DFT results

Formula; Case; Theory; Remark; Activation energy of diffusion [eV]
one argon atom introduced into the amorphous Ti₃₅Al₁₅N₅₀ structure; mean over sampled cells, zero-point vibrations neglected; r2SCAN; "not checked against measurements; a site's energy may be too low, if the glass itself settled; a cell of the glass isn't fully settled; the settled glass's own saddles weren't calculated, which makes the barrier unsure; a most stable site has a host atom moved to another place, and a lower one may have been missed; an unconverged hop may be higher; the glass itself settled at a site, which makes this unsure; for H in metallic glasses such barriers are mostly above the measured ones; a learned potential made the glass"; 4.93